First-principles data

At the PBEsol level, the (010) surface of FeSb2 (Pnnm) (16.1 Å film) shows a WF of 4.69 eV.